compound, space group, system, functional, result, measured
Sn2CdHgLi4S8, P-42m, -, r²SCAN+rVV10, density 3.87 g cm⁻³; formation energy with respect to competing phases 2 meV atom⁻¹; atomisation energy per atom 3.44 eV atom⁻¹, -
Rb4MgO3, P-1, -, r²SCAN+rVV10, density 3.93 g cm⁻³; formation energy with respect to competing phases 49 meV atom⁻¹; atomisation energy per atom 3.26 eV atom⁻¹, -
Nb2Hf4Ba7O18N, I4/mmm, -, r2SCAN, density 7.58 g cm⁻³; formation energy with respect to competing phases 7 meV atom⁻¹; atomisation energy per atom 6.74 eV atom⁻¹; DOS at the Fermi level 0.07 per eV per atom, -
CuSrF4, Pnma, -, r²SCAN+rVV10, bulk modulus 58 GPa, -
TlNaF4, P3, -, r²SCAN+rVV10, bulk modulus 91 GPa, -
ScZr3C3Br2, P21/m, -, r2SCAN, shear modulus G 36 GPa; elastic modulus 89 GPa, -
Ga2BeO4, R-3, -, HSE06, formation energy from the elements -2.22 eV atom⁻¹, -
CdBa2S2F2, P42/nmc, -, r2SCAN, net magnetization 0.00 μ_B/atom, -
AuBa2O3, C2/m, -, G0W0 with spin-orbit coupling, calculated band gap 2.73 eV, -
CdZnS2, I-42d, (102) surface, r²SCAN+rVV10, IP 6.28 eV, -
KAgGeF6, P312, -, QSGW, "minimum vertical gap Eg,dir in qsGW 9.38 eV", -
TcSc22CaSe24S24, P1, -, r2SCAN, formation energy from the elements -1.63 eV atom⁻¹, -
Cs2GeCl4, Pnma, gap: HSE06, "the Bethe-Salpeter equation (on r²SCAN's bands, from HSE06's gap)", energy of the lowest optically active exciton (with Eg from HSE06) 3.36 eV, -
HfCaO3, P42mc, -, r2SCAN, formation energy from the elements -3.63 eV atom⁻¹, "HfCaO3 (Pnma): formation enthalpy = -425.1 kcal/mol, or -3.687 eV/atom (298 K)"
InY2RbSe4, P2/m, -, r²SCAN+rVV10, formation energy from the elements -1.77 eV atom⁻¹, -
Co2Ni3BaO10, C2/m, -, HSE06, V/N 13.0 Å3/atom, -